Computed values

Compound & Functional & Remark & Valence offset (film less substrate) [eV] & Conduction offset (film less substrate) [eV] \\
\hline
HgCdTe$_2$(001) [P-4m2] [zincblende (100)] on a CdZnTe$_2$(001) [P-4m2] [zincblende (100)] substrate, fit 2 & r²SCAN+rVV10 with HSE06 band edges & not checked against measurements & 0.16 & -0.94 \\
Pa-3 MgSe2(100) on P-4m2 InGaSb2(001) [zincblende (100)] & r²SCAN+rVV10 with HSE06 band edges & - & -1.44 & 1.11 \\
Rb$_2$PtS$_2$(011) [Immm] on a Te(10-10) [P3$_1$21] substrate & r²SCAN+rVV10 with HSE06 band edges & - & -0.16 & 1.84 \\
R-3m RbSmSe2(10-14) on R-3m RbTmS2(10-11) & r²SCAN+rVV10 with HSE06 band edges & 4f levels left out & 0.52 & -0.15 \\
CdZnTe$_2$(100) [P-4m2] [zincblende (110)] on a GeS(001) [Pnma] substrate & r²SCAN+rVV10 with HSE06 band edges & - & -0.09 & -0.25 \\
InGaAs$_2$(100) [P-4m2] [zincblende (110)] on a Ge(110) [Fd-3m] substrate & r²SCAN+rVV10 & not checked against measurements & -0.42 & -0.55 \\
InP(110) [F-43m] on a ScAlO$_3$(100) [Pnma] substrate & r²SCAN+rVV10 with HSE06 band edges & - & 3.31 & -1.84 \\
Imma Zn2SnO4(010) [spinel (110)] on P21/m TiS3(001) & r²SCAN+rVV10 with HSE06 band edges & - & -0.43 & 1.30 \\
ZrO$_2$(100) [P4$_2$/nmc] on an AlInAs$_2$(100) [P-4m2] [zincblende (110)] substrate & r²SCAN+rVV10 with HSE06 band edges & - & -3.99 & 0.30 \\
F-43m InP(110) on Im-3 IrAs3(110) & r²SCAN+rVV10 with HSE06 band edges & - & -1.42 & -0.77 \\
GeO$_2$(10-10) [P3$_1$21] on an AlPO$_4$(10-10) [P3$_1$21] substrate & r²SCAN+rVV10 with HSE06 band edges & - & -0.34 & -2.75 \\
ZnSnSb$_2$(110) [I-42d] on an AgAlTe$_2$(110) [I-42d] substrate & r²SCAN+rVV10 with dielectric-dependent hybrid r²SCAN band edges & not checked against measurements & 1.02 & -0.94 \\
YInO$_3$(10-10) [P6$_3$cm] on a GdInO$_3$(10-10) [P6$_3$cm] substrate & r²SCAN+rVV10 with HSE06 band edges & 4f levels left out & -0.01 & 0.02 \\
MgGeAs$_2$(100) [I-42d] on a CdSnP$_2$(100) [I-42d] substrate, fit 2 & r²SCAN+rVV10 with dielectric-dependent hybrid r²SCAN band edges & not checked against measurements & -0.03 & 0.37 \\
SiSe$_2$(110) [Ibam] on a Sb$_2$AsS$_2$(20-1) [C2/m] substrate & r²SCAN+rVV10 with HSE06 band edges & - & -1.70 & 0.35 \\
CuGaSe$_2$(110) [I-42d] on an AlInP$_2$(100) [P-4m2] [zincblende (110)] substrate & r²SCAN+rVV10 with HSE06 band edges & - & 0.29 & -0.54 \\
CuAlTe$_2$(110) [I-42d] on a CsCl(110) [Pm-3m] substrate & r²SCAN+rVV10 with HSE06 band edges & - & 4.40 & -0.08 \\
HgF$_2$(100) [Fm-3m] on a CaSe(100) [Fm-3m] substrate & r²SCAN+rVV10 with HSE06 band edges & - & -2.10 & -2.46 \\
La$_2$Si$_2$O$_7$(001) [P2$_1$/c] on a Nd$_2$O$_2$Se(0001) [P-3m1] substrate & r²SCAN+rVV10 with HSE06 band edges & 4f levels left out & -2.85 & 1.11 \\
Sr$_2$Si(010) [Pnma] on a SnSe(100) [Pnma] substrate & r²SCAN+rVV10 with HSE06 band edges & - & 0.41 & 0.22 \\
CaF$_2$(110) [Fm-3m] on a La$_2$Zr$_2$O$_7$(110) [Fd-3m] substrate & r²SCAN+rVV10 with HSE06 band edges & - & -2.39 & 1.56 \\
PrScO$_3$(101) [Pnma] on a CaS(100) [Fm-3m] substrate & r²SCAN+rVV10 with HSE06 band edges & 4f levels left out & -1.97 & 0.70 \\
AlAs(110) [F-43m] on a ZnGeAs$_2$(110) [I-42d] substrate & r²SCAN+rVV10 & not checked against measurements & -0.62 & 0.45 \\
AlGaAs$_2$(001) [P-4m2] [zincblende (100)] on a TiS$_2$(0001) [P-3m1] substrate & r²SCAN+rVV10 with HSE06 band edges & - & 0.18 & 1.32 \\